First-principles data

Within PBE, KCu4Se3 (space group P4/mmm) is found to have a net magnetic moment μ of 0.00 μB/atom. Within r2SCAN, orthorhombic Y3BiO4Br4 (space group Pmm2, orthorhombic) is found to have a net magnetic moment μ of 0.00 μB/atom. Within r2SCAN, half-Heusler LiAlSi is found to have a net magnetic moment μ of 0.00 μB/atom. Within r²SCAN+rVV10, NaLaTe2 (space group R-3m) is found to have a net magnetic moment μ of 0.00 μB/atom. Within r²SCAN+rVV10, trigonal KGeSiH (space group P3m1, trigonal) is found to have a net magnetic moment μ of 0.00 μB/atom. triclinic Er4Cu(C2O4)2(HPO3)4(OH)·7H2O (space group P1, triclinic) was studied in r2SCAN (remark: 4f moments left out), where its net magnetic moment μ equals 0.00 μB/atom. hexagonal Ba4Al5 (space group P63/mmc, hexagonal) was studied in PBEsol, where its net magnetic moment μ equals 0.00 μB/atom. triclinic Pb5Zn2F14 (space group P-1, triclinic) was studied in r2SCAN, where its net magnetic moment μ equals 0.00 μB/atom. rhombohedral GaNbN2 (space group R3m, rhombohedral) was studied in HSE06+D3, where its net magnetic moment μ equals 0.00 μB/atom. Within r2SCAN, chalcopyrite CuAlTe2 is found to have a net magnetic moment μ of 0.00 μB/atom. hexagonal ZnGaAsI (space group P63/mmc, hexagonal) was studied in HSE06+D3, where its net magnetic moment μ equals 0.00 μB/atom. orthorhombic Nb2VSiN (space group Cmcm, orthorhombic) was studied in r2SCAN, where its net magnetic moment μ equals 0.00 μB/atom. Within r²SCAN+rVV10, Hf8P9Se7 (space group P4mm) is found to have a net magnetic moment μ of 0.00 μB/atom. Within r²SCAN+rVV10, orthorhombic Nd3N2SeBr (space group Pnma, orthorhombic) (remark: 4f moments left out) is found to have a net magnetic moment μ of 0.00 μB/atom. Within PBE, tetragonal WSi (space group P4/nmm, tetragonal) is found to have a net magnetic moment μ of 0.00 μB/atom. face-centered cubic Pb was studied in PBE, where its net magnetic moment μ equals 0.00 μB/atom. Within PBE, hcp Re (space group P63/mmc) is found to have a net magnetic moment μ of 0.00 μB/atom. trigonal Mg3Nb6O9F2 (space group P-3m1, trigonal) was studied in r2SCAN, where its net magnetic moment μ equals 0.00 μB/atom. Within r²SCAN+rVV10, monoclinic Ba2CuO2I (space group C2/m, monoclinic) is found to have a net magnetic moment μ of 0.00 μB/atom. Within r2SCAN, orthorhombic PbZrO3 (space group Pbam, orthorhombic) is found to have a net magnetic moment μ of 0.00 μB/atom. cubic LaAu (space group Pm-3m, cubic) was studied in PBE, where its net magnetic moment μ equals 0.00 μB/atom. tetragonal Ir2Be (space group I4/mmm, tetragonal) was studied in PBE, where its net magnetic moment μ equals 0.00 μB/atom. Within r2SCAN, trigonal Rb2TiF6 (space group P-3m1, trigonal) is found to have a net magnetic moment μ of 0.00 μB/atom. tetragonal CdGaAlTe4 (space group I-4, tetragonal) was studied in r²SCAN+rVV10, where its net magnetic moment μ equals 0.00 μB/atom.